Computed values

Sb2SSe2 (space group R3m), sheet, 3 layers | LDA (remark: doubtful: the smearing may have much effect on the result) | electron affinity 5.94 eV
S3TeZn4(11-20) surface (space group R3m), slab thickness = 9.8 Å | HSE12s+SOC | electron affinity 3.29 eV
MgSSe2Zn2(100) surface (space group I-4m2), slab thickness = 9.9 Å | r2SCAN | electron affinity 3.47 eV
GdVO4 (gadolinium vanadate) (space group I41/a), (001) facet, slab thickness = 11.3 Å | PBEsol | electron affinity 4.42 eV
IrNaS2(11-20) surface (space group P-3m1), slab thickness = 9.1 Å | SCAN+rVV10 | electron affinity 4.19 eV
BiCuS2(100) surface (space group Fdd2), slab thickness = 7.6 Å | vdW-DF3-opt1 | electron affinity 3.57 eV
Lu2O2Se (space group P-3m1), (11-20) surface, 7.4 Å film | PBEsol | electron affinity 2.57 eV
thortveitite-type manganese pyroarsenate(110) surface, slab thickness = 10.4 Å | HLE17 (remark: not the ground state) | electron affinity 5.49 eV
Au2BrCs3(110) surface (space group P4/mmm), slab thickness = 8.9 Å | PBEsol | electron affinity 2.11 eV
NiBi2F8 (space group C2/m), sheet, 2 layers | rVV10 (remark: not the ground state; doubtful: this method may have relaxed the cell to another structure than the given one) | electron affinity 6.29 eV
CsHO(100) surface (space group Pnma), slab thickness = 8.8 Å | HISS | electron affinity 0.57 eV
AlGaIn2Te4(100) surface (space group C2), slab thickness = 10.5 Å | WC (remark: doubtful: the cells may differ in a second way, such as a distortion that only some of them made, so their differences needn't come from the stated change) | electron affinity 4.70 eV